Ag3Zn3Ga2 (C2/m) | r2SCAN | nearest-neighbour Zn–Ga distance: 2.58 angstrom | nearest-neighbour Ag–Ga distance: 2.66 angstrom | nearest-neighbour Ag–Zn distance: 2.68 angstrom
Ir1 Pt3 S8 (R-3m, no. 166) | r2SCAN+rVV10 | nearest-neighbour Ir–S distance: 2.37 angstrom | nearest-neighbour Pt–S distance: 2.38 angstrom
Bi4Mg(P2O7)4 (P1) | r2SCAN | nearest-neighbour P–O distance: 1.50 angstrom | nearest-neighbour Mg–O distance: 1.93 angstrom | nearest-neighbour Bi–O distance: 2.13 angstrom
Zr5Pb3Ge (P63/mcm) | r2SCAN | nearest-neighbour Zr–Ge distance: 2.73 angstrom | shortest Zr–Zr bond length: 2.98 angstrom | nearest-neighbour Zr–Pb distance: 3.05 angstrom
Mn3 Pd12 Si1 (P4/mmm, no. 123) | r2SCAN | shortest Pd–Pd bond length: 2.67 angstrom | nearest-neighbour Pd–Si distance: 2.67 angstrom | nearest-neighbour Mn–Pd distance: 2.75 angstrom
Fe8 Hf3 Mo1 (R3m, no. 160) | r2SCAN | shortest Fe–Fe bond length: 2.45 angstrom | nearest-neighbour Hf–Fe distance: 2.82 angstrom | nearest-neighbour Mo–Fe distance: 2.87 angstrom
Ti2GeSi3 (C2221) | r2SCAN | shortest Si–Si bond length: 2.51 angstrom | nearest-neighbour Ti–Si distance: 2.56 angstrom | nearest-neighbour Ti–Ge distance: 2.57 angstrom
As4 Ni4 Ti3 (I-42m, no. 121) | r2SCAN | nearest-neighbour Ni–As distance: 2.39 angstrom | nearest-neighbour Ti–Ni distance: 2.39 angstrom
YCuSi (P4/nmm) | r2SCAN | nearest-neighbour Cu–Si distance: 2.50 angstrom | nearest-neighbour Y–Cu distance: 2.92 angstrom
Al4 Cu1 Rh3 (Pmmm, no. 47) | r2SCAN | nearest-neighbour Cu–Al distance: 2.57 angstrom | nearest-neighbour Rh–Al distance: 2.57 angstrom
C4H6ClLiN2 (Pca21, no. 29) | r2SCAN+rVV10 | nearest-neighbour C–H distance: 1.09 angstrom | nearest-neighbour C–N distance: 1.15 angstrom | nearest-neighbour Li–N distance: 2.02 angstrom | nearest-neighbour Li–Cl distance: 2.31 angstrom
Ag1 In2 Pt2 (P4/mbm, no. 127) | r2SCAN | nearest-neighbour Pt–In distance: 2.69 angstrom | nearest-neighbour Pt–Ag distance: 2.91 angstrom
Pd7 Ti3 (C2/m, no. 12) | r2SCAN | nearest-neighbour Ti–Pd distance: 2.68 angstrom
Mg1 Pd3 Sn4 Sr2 (P-4m2, no. 115) | r2SCAN | nearest-neighbour Pd–Sn distance: 2.67 angstrom | nearest-neighbour Mg–Sn distance: 2.80 angstrom | nearest-neighbour Sr–Sn distance: 3.49 angstrom
Al2AmCmO6 (Imm2, no. 44) | r2SCAN | nearest-neighbour Al–O distance: 1.89 angstrom | nearest-neighbour distance d(Cm–O): 2.36 angstrom | nearest-neighbour Am–O distance: 2.37 angstrom
Cu2 Ir7 La3 (R-3m, no. 166) | r2SCAN | nearest-neighbour Ir–Cu distance: 2.57 angstrom | shortest Ir–Ir bond length: 2.67 angstrom | nearest-neighbour La–Ir distance: 3.10 angstrom | nearest-neighbour La–Cu distance: 3.11 angstrom
Ba2 O6 Pu1 Th1 (C2/m, no. 12) | r2SCAN+U | nearest-neighbour Pu–O distance: 2.24 angstrom | nearest-neighbour Th–O distance: 2.31 angstrom | nearest-neighbour Ba–O distance: 2.69 angstrom
Ba3Mo2O6N2 (R-3m) | r2SCAN | nearest-neighbour Mo–N distance: 1.72 angstrom | nearest-neighbour Mo–O distance: 1.83 angstrom | nearest-neighbour Ba–N distance: 2.67 angstrom | nearest-neighbour Ba–O distance: 2.75 angstrom
Ac3 N5 P1 (I4/mcm, no. 140) | r2SCAN | nearest-neighbour P–N distance: 1.66 angstrom | nearest-neighbour Ac–N distance: 2.61 angstrom
SrRhF6 (R-3) | r2SCAN | nearest-neighbour Rh–F distance: 1.91 angstrom | nearest-neighbour Sr–F distance: 2.44 angstrom
Ca1 Ga4 Pd2 Rh1 (R-3m, no. 166) | r2SCAN | nearest-neighbour Pd–Ga distance: 2.57 angstrom | nearest-neighbour Rh–Ga distance: 2.59 angstrom | nearest-neighbour Ca–Ga distance: 3.09 angstrom
Ga1 Ge1 Ni1 (F-43m, no. 216) | r2SCAN | nearest-neighbour Ni–Ga distance: 2.44 angstrom | nearest-neighbour Ni–Ge distance: 2.44 angstrom
ZnMoO4·H2O (C2/c, no. 15) | r2SCAN | nearest-neighbour O–H distance: 0.98 angstrom | nearest-neighbour Mo–O distance: 1.76 angstrom | nearest-neighbour Zn–O distance: 2.00 angstrom
Dy6Co2Al (Immm) | r2SCAN | shortest Co–Co bond length: 2.22 angstrom | nearest-neighbour Dy–Co distance: 2.66 angstrom | nearest-neighbour Dy–Al distance: 3.02 angstrom
LaIr2Al2 (I4/mmm) | r2SCAN | nearest-neighbour Ir–Al distance: 2.52 angstrom | nearest-neighbour La–Ir distance: 3.18 angstrom
Ag3 F8 Pa1 (I4/mmm, no. 139) | r2SCAN | nearest-neighbour Pa–F distance: 2.22 angstrom | nearest-neighbour Ag–F distance: 2.54 angstrom
ScCoP (P21/m) | r2SCAN | nearest-neighbour Co–P distance: 2.26 angstrom | nearest-neighbour Sc–P distance: 2.57 angstrom
Rh2CuSn4 (R-3m) | r2SCAN | nearest-neighbour Rh–Cu distance: 2.61 angstrom | nearest-neighbour Rh–Sn distance: 2.65 angstrom
Co1 Cu1 Fe2 N1 (P4/mmm, no. 123) | r2SCAN | nearest-neighbour Co–N distance: 1.88 angstrom | nearest-neighbour Fe–N distance: 1.89 angstrom | nearest-neighbour Fe–Cu distance: 2.66 angstrom
Bi2 Cl7 Li1 (P-1, no. 2) | r2SCAN+rVV10 | nearest-neighbour Li–Cl distance: 2.40 angstrom | nearest-neighbour Bi–Cl distance: 2.56 angstrom
K2Na2ThO4 (C2/m) | r2SCAN | nearest-neighbour Th–O distance: 2.28 angstrom | nearest-neighbour Na–O distance: 2.31 angstrom | nearest-neighbour K–O distance: 2.71 angstrom
CuFeCl5 (P-1) | r2SCAN+U+rVV10 | nearest-neighbour Fe–Cl distance: 2.17 angstrom | nearest-neighbour Cu–Cl distance: 2.26 angstrom